DFT results

compound  space group  system  theory  remark  hole eff. mass (directional harmonic avg.) [m0]
Ga₄TeSeS₂  P3m1, No. 156  m/n superlattice, m = 1, n = 1  LDA  doubtful: the gap is so narrow that the bands may be inverted  0.243